Within HSE06 ΔSCF on r2SCAN+rVV10 geometries, an O atom (in ClMoO2; bonded to Mo) of the adsorbed product of the step N-H* + MoO2Cl2 → N-MoO2Cl* + HCl on GaN(10-10), with one NH2 on each top Ga and one H on each top N (coverage 1.01 per nm²) (remark: not checked against measurements; the product may have lower forms; less sure, as electrons probably drifted into a level that the hole pulls down) is found to have a core-level O 1s binding-energy shift (relative to O bonded to Mo in gaseous MoO2Cl2) of -3.59 eV. Within HSE06 on r2SCAN geometries, an In atom (bonded to 6 O; 3.92 Å from the defect) at an O vacancy holding one H (charge -1; as H on metal; the missing O was bonded to 2 In and 1 Zn; nearest metals In at 1.8 Å, In at 1.8 Å, Zn at 2.0 Å, Ga at 3.0 Å and Ga at 3.4 Å) in amorphous InGaZnO4 (cooled at 3 K/ps) (remark: such values missed their lab check, which had only other elements; a learned potential made the glass; metals trap two of the electrons, and in HSE06 such forms are almost never as stable as charge +1; the sign means little, as η is near 1) is found to have a quadrupole coupling C_Q of ¹¹⁵In of -144 MHz. An O atom (neighbours Ga at 1.88 Å (which has 4 O), Ga at 1.89 Å (3 O), Ga at 1.92 Å (4 O); 2.89 Å from the defect) at an O vacancy (charge +1; the missing O was bonded to 3 Ga; nearest metals Ga at 1.8 Å, Ga at 1.8 Å, Ga at 1.9 Å, Ga at 3.4 Å and Ga at 3.5 Å) in amorphous-phase Ga$_2$O$_3$ was studied in HSE06 on r2SCAN geometries (remark: a learned potential made the glass; this form is never the stable one in HSE06), where its net s spin on the atom (in its PAW sphere) equals 0.007 electrons and its net p spin on the atom (in its PAW sphere) equals 0.058 electrons. MoOCl4 adsorbed on a full inhibitor layer of butanethiol (bound by BuSH → C4H9* + S* + ½ H2; 2.7 per nm²) on clean tungsten (110) surface (1.48 nm² surface unit cell) was studied in transition-state theory on r2SCAN+rVV10 (remark: not checked against measurements; the inhibitors move aside, over an unknown barrier; with estimated vibrations), where its Arrhenius activation energy of molecular desorption (400 °C) equals 2.18 eV, its log10 of the prefactor of molecular desorption in s⁻¹ (400 °C) equals 18.0, its log10 of the rate constant of molecular desorption in s⁻¹ (250 °C) equals -3.1, its log10 of the rate constant of molecular desorption in s⁻¹ (400 °C) equals 1.6 and its log10 of the rate constant of molecular desorption in s⁻¹ (550 °C) equals 4.6. Within HSE06 on r2SCAN geometries, a Ga atom (bonded to 5 O; 3.94 Å from the defect) at an O vacancy (charge 0; the missing O was bonded to 2 In and 2 Ga; nearest metals Ga at 1.5 Å, Ga at 1.7 Å, In at 2.3 Å, In at 2.4 Å and Ga at 3.4 Å) in amorphous In-Ga-Zn-O (In:Ga:Zn = 4:1:1) (remark: such values missed their lab check; a learned potential made the glass; the structure isn't a minimum in HSE06) is found to have a quadrupole coupling C_Q of ⁷¹Ga of 17.8 MHz. Within ωB97M-V//ωB97X-D3(BJ), the gas-phase reaction HfCp2Cl2 + cyclo[OSiH2OSiH2] → Hf(OSiH2OSiH2Cl)Cp2Cl (second reactant: a molecular model of a siloxane ring of two Si; surface modeled: silica) (remark: not checked against measurements) is found to have an activation enthalpy at 298 K (from separated reactants, singlet path) of -23.8 kJ/mol. The P-vacancy pair (P$_\text{Si}$–V$_\text{O}$) in alpha-quartz SiO$_2$ (P3$_2$21) (charge 0, spin 1/2, about C1 symmetry, nucleus: O with 2 Si at 1.61 to 1.64 Å, 1.64 Å from the atom with the most spin, the higher in isotropic coupling's size of 2 such) was studied in hybrid DFT (HSE06), where its net p spin on the atom (in its PAW sphere) equals 0.054 electrons. Se on the O site (Se$_\text{O}$) in rutile SnO$_2$ (P4$_2$/mnm) was studied in DFT (r2SCAN) (remark: this charge state isn't settled), where its distance from the Se atom to its nearest neighbour, O (charge +6) equals 1.72 Å, its displacement of the Se atom from the lattice site (charge +6) equals 1.61 Å, its distance from the Se atom to its nearest neighbour, O (charge +4) equals 1.77 Å, its displacement of the Se atom from the lattice site (charge +4) equals 1.61 Å, its distance from the Se atom to its nearest neighbour, Sn (charge +1) equals 2.39 Å and its displacement of the Se atom from the lattice site (charge +1) equals 0.56 Å. The removal of one surface atom as Cu(g) on Cu(100) + 3.9 I/nm² (adsorbed on the bare surface) (surface unit cell of 1.01 nm²) was studied in RPBE//r2SCAN+rVV10 (remark: not checked against measurements; an upper bound), where its removal energy (at the easiest site found, with any ligands taken from the surface) equals 3.31 eV. an anatase cell of 8 TiO$_2$ units with gallium replacing 2 of the titanium atoms and 2 Li in the interstices (space group P$\bar{1}$, lowest-energy configuration sampled, fully relaxed at zero pressure, a ≤ b in the parent anatase frame, single domain, strain held fixed, 0 K) was studied in r2SCAN+rVV10 with PBEsol's Born charges and ε∞ (remark: this method missed its lab check), where its permittivity between fields of ±1 MV/cm (along a) equals 76.6, its polarization induced by 1 MV/cm (along a) equals 6.69 μC/cm² and its energy density stored at 1 MV/cm (along a) equals 3.24 J/cm³. a rocksalt-structured MgO/BeO superlattice with (110) interfaces (stress-free P1 phase, 2 cation planes alternating with 2, pseudocubic frame with a ≤ b) was studied in r2SCAN+rVV10 (remark: this method missed its lab check; the rock-salt cell is probably only metastable), where its soft-mode frequency along a equals 213 cm-1, its soft-mode frequency along b equals 472 cm-1, its soft-mode frequency along c equals 382 cm-1, its soft-mode share of the ionic permittivity along a equals 0.14, its soft-mode share of the ionic permittivity along b equals 0.12 and its soft-mode share of the ionic permittivity along c equals 0.13. Within DFT-PBEsol, polar orthorhombic (Pca21) ZrO2 with Al on 6.25% of the cation sites and W on 3.12% of the cation sites (stress-free, one quasi-random Zr29Al2WO64 cell) (remark: not checked against measurements; uncertain, as one strain is very soft) is found to have a Hill bulk modulus of 174 GPa and a Hill shear modulus of 86 GPa. C interstitial at the asymmetric Σ27 (1 $\bar{4}$ 1)/($\bar{1}$1 $\bar{4}$ 5) grain boundary in bcc Mo (θ = 35.4°) (site at rank 14 of 67 in descending stability according to a machine-learned interatomic potential, solute atoms per area 0.79 nm⁻²) was studied in DFT (r2SCAN), where its shortest C-Mo distance equals 2.03 Å, its Bader charge of the C solute equals -1.47 e and its Voronoi volume of the C solute equals 10.6 Å³. Within rev-vdW-DF2 with spin-orbit coupling, a 5-layer stack of InSe in AbbA CaaC AbbA CaaC AbbA stacking (site letters run upward through the stack, cations lowercase and anions uppercase) (remark: not checked against measurements) is found to have a valence band maximum relative to the vacuum above (at 0.12 of the way from Γ to K) of -5.562 eV, a share of the valence band maximum on layer 1 from the bottom of 12 %, a share of the valence band maximum on layer 2 from the bottom of 24 %, a share of the valence band maximum on layer 3 from the bottom of 29 %, a share of the valence band maximum on layer 4 from the bottom of 24 % and a share of the valence band maximum on layer 5 from the bottom of 12 %. Within CCSD(T)//ωB97X-D3(BJ), gaseous InH2Me (name: dihydrido(methyl)indium) (remark: not checked against measurements) is found to have a vertical ionization energy of 9.82 eV, an adiabatic ionization energy of 8.75 eV, a vertical electron affinity of 0.11 eV, an adiabatic electron affinity of 0.43 eV and an anion vertical detachment energy of 1.05 eV. Interstitial C (charge -1; spin moment 1 μB; 0.4 Å into the amorphous SiO2 from the interface at the C face (000-1) of 4H-SiC; nearest its centre are C at 0.0 Å, O at 1.4 Å and C at 1.4 Å) in a stack of SiO2 on the polar faces of 4H-SiC (model 3) was studied in PBEsol on HSE06 geometries (remark: atoms' shifts narrowly missed their lab check; one small model of the interface; a lower structure may be missing), where its initial-state Si 2p binding-energy shift caused by the defect (one atom 2.6 Å from the defect's centre) equals -0.44 eV, its initial-state C 1s binding-energy shift caused by the defect (one atom 2.8 Å from the defect's centre) equals -1.15 eV, its initial-state Si 2p binding-energy shift caused by the defect (one atom 2.9 Å from the defect's centre) equals -0.23 eV, its initial-state O 1s binding-energy shift caused by the defect (one atom 2.9 Å from the defect's centre) equals -1.14 eV, its initial-state Si 2p binding-energy shift caused by the defect (one atom 3.0 Å from the defect's centre) equals -0.47 eV and its initial-state O 1s binding-energy shift caused by the defect (one atom 3.1 Å from the defect's centre) equals -0.39 eV. electron-impact ion-pair formation from gas-phase ZnCl(NiPr$_2$) giving Zn(NiPr$_2$)⁺ and Cl⁻ was studied in r2SCAN-D4//ωB97X-D3(BJ) (remark: not checked against measurements; a ground state's spin is unsure), where its thermochemical threshold energy at 0 K equals 7.88 eV. the Σ11 (441)/(-2-25)[1-10] asymmetric tilt grain boundary in CsCl-type NiAl was studied in DFT (r2SCAN), where its shortest Al-Al distance equals 2.69 Å, its shortest Al-Ni distance equals 2.24 Å and its shortest Ni-Ni distance equals 2.40 Å. Within PBE0-D3(BJ)/SMD//B3LYP-D4, the formation of CH$_3$COOH and SiHF(GeH$_3$)(OGeH$_3$) from CH$_3$C(O)OOH and SiHF(GeH$_3$)$_2$ in aqueous solution (1 mol dm⁻³ in pure water, undissociated forms, no explicit solvent) (remark: checked against only a few measurements) is found to have a Gibbs energy of reaction at 25 °C of -436.1 kJ/mol. Within rev-vdW-DF2//r2SCAN+rVV10, the etch step (*Ge)3GeF + HF(g) → (*Ge)2GeF2 + *GeH (HF breaking the Ge-Ge back bond) on Ge(111) with a single fluorine atom chemisorbed on each first-layer germanium atom (1.25 nm² supercell) (remark: r2SCAN+rVV10 missed its lab check on barriers) is found to have an activation barrier (from the adsorbed state) of 1.81 eV, a reverse barrier of 0.94 eV and an overall barrier (largest rise from any state to a later one) of 1.81 eV. the phosphorus–bromine neutral-atom pair in isolation (lowest-energy state found, zero impact parameter, as a function of c.m. collision energy) was studied in scalar-relativistic Hartree-Fock (remark: not checked against measurements), where its distance of closest approach (at 1000 eV) equals 0.513 Å and its distance of closest approach (at 3000 eV) equals 0.336 Å. Within PBEsol + Landauer transport, an interstitial fluorine impurity at the [001]-axis Σ5 (310) symmetric tilt boundary in Cu3Au-type Al$_3$Sc (with 1.89 solute atoms per square nanometre) (remark: the same calculation in r2SCAN missed its lab check on pure metals' clean boundaries; may not be converged) is found to have a specific resistance added to the clean boundary's of 0.11 fΩ m², a specific resistance of 1.87 fΩ m², a mean electron reflection probability of 52.1 % and a Landauer conductance per area of 0.2783 ×10¹⁵ S/m². an O vacancy with 2 La in place of 2 Hf beside it near the interface of amorphous HfO2 on amorphous InGaZnO4 (0.0 Å into the amorphous HfO2 from interface 1) was studied in hybrid DFT (HSE06) (remark: one site in one model; shallow levels aren't counted; includes a wider rearrangement of the stack), where its stable charge across the gap of amorphous InGaZnO4 equals 0.00 e. Within HISS + transition-state theory with a kT/h prefactor, a-HfO$_2$/a-In$_3$GaZn$_2$O$_8$ interface with a nearby oxygen vacancy (5.1 Å into the amorphous HfO2 from interface 1, total charge +2, reaction: H in the O vacancy + H on a nearby anion → the vacancy + H2) (remark: one path at one site in one model; not checked against measurements) is found to have a log10 of the zero-point-corrected reverse rate per second (at 125 °C) of 6.1 and a log10 of the zero-point-corrected reverse rate per second (at 400 °C) of 9.1.